DFT results

HSEsol run on K₄Ac₇Cl₂₅ in Pm finished: calculated minimum direct energy gap = 5.95 eV, calculated band gap with SOC = 5.83 eV, energy above the convex hull of competing phases = 17 meV/atom
HSE06 run on Ac₂SnSe₃ in P4̄m2 finished: V/N = 29.4 Å³ per atom